{"compound": "substitutional Mg on the Sn site in freestanding 1T-SnS2 monolayer", "method": "r2SCAN+rVV10", "remark": "one charge is never the lowest in HSE06 (negative U); such values missed their lab check", "E(-/0) - E_VBM [eV]": 1.54, "E_CBM - E(-/0) [eV]": 0.41, "absolute (0/-1) transition level (vacuum level = 0) [eV]": -5.57, "E(2-/-) - E_VBM [eV]": 1.28, "E_CBM - E(2-/-) [eV]": 0.67, "absolute (-1/-2) transition level (vacuum level = 0) [eV]": -5.83}
{"compound": "amorphous InGaZnO_x (In/Ga/Zn molar ratio 3/2/1)", "system": "In atom (bonded to 5 O; 2.84 Å from the defect) at an O vacancy (charge +2; the missing O was bonded to 2 In, 1 Ga and 1 Zn; nearest metals Zn at 2.5 Å, In at 2.8 Å, Ga at 2.8 Å, In at 3.3 Å and In at 3.5 Å)", "method": "HSE06 on r2SCAN geometries", "remark": "such values missed their lab check, which had only other elements; a learned potential made the glass; includes a lasting rearrangement of the glass", "¹¹⁵In NQCC (C_Q) [MHz]": -424}
{"compound": "monoclinic (P21/c) Hf0.5Zr0.5O2 with Ca on 3.12% of the cation sites and compensating vacancies on 1.56% of the O sites", "system": "clamped to the polar phase's (001) plane at 0% biaxial strain, in its own lowest orientation, one quasi-random Zr16Hf15CaO63 cell", "method": "r2SCAN+rVV10", "remark": "not checked against measurements", "shortest pseudocubic lattice parameter [angstrom]": 5.045, "median of the three pseudocubic lattice parameters [angstrom]": 5.253, "largest pseudocubic lattice parameter [angstrom]": 5.280}
{"compound": "bare CoSi2(111), ending in a Si-Co-Si trilayer", "system": "Cl atom (bonded to Si and Co of the surface) of reacted SiHCl3 (split into Cl2Si (on Co and Si), H (on Si) and Cl (on Co and Si)), coverage 0.91 per nm²", "method": "PBEsol ΔSCF on r2SCAN+rVV10 geometries", "remark": "not checked against measurements; other products may be lower", "ΔBE(Cl 2p3/2) vs. Cl bonded to Si in SiHCl3(g) (adsorbate-free surface work function Φ added) [eV]": -2.51}
{"compound": "4H-SiC", "space_group": "P63mc", "system": "Mg on Si's site, 4H polytype, charge 0, spin 1, on the quasi-cubic site of Si, about Cs symmetry, nucleus: C with 3 Si at 1.84 to 1.85 Å and 1 Mg at 2.11 Å, 3.47 Å from the atom with the most spin, mean of 2 alike", "method": "DD-PBE0 on HSE06 geometries", "isotropic ¹³C hyperfine coupling constant [MHz]": 13.7, "dipolar part of the ¹³C hyperfine interaction, (A∥ − A_iso)/2 [MHz]": 16.7, "net spin within the atom's Voronoi cell [electrons]": 0.356}
{"compound": "transition state of the gas-phase reaction HfCpCl3 + cyclo[OSiH2OSiH2OSiH2] → Hf(OSiH2OSiH2OSiH2(cyclo[CHCHCHCHCH]))Cl3", "system": "singlet path; second reactant: a molecular model of a siloxane ring of three Si; surface modeled: silica", "method": "ωB97X-D3(BJ)", "imaginary frequency magnitude [cm-1]": 123, "length of the additional C-Si bond between the two reactants [angstrom]": 2.44, "bond order (Mayer) of the additional C···Si bonding interaction between the reactants": 0.24, "Σq_Hirshfeld (atoms of reactant 1) [e]": 0.14}
{"compound": "gas-phase dissociation MoCp → Mo + Cp", "method": "CCSD(T)//ωB97X-D3(BJ)", "remark": "not checked against measurements", "ΔE_diss(0 K) [eV]": 2.36}
{"compound": "H interstitial close to the Si(001)/Si4O5N2 interface", "system": "8.2 Å into the Si from interface 2, bonded to 2 Si at charge +1, bonded to 1 Si at charge -1", "method": "HSE06", "remark": "one site in one model; a metastable level; this method missed its lab check", "(0/-1) charge transition level above the VBM of amorphous Si4O5N2 [eV]": 2.95, "Ec − E(0/-1), amorphous Si4O5N2 [eV]": 3.06}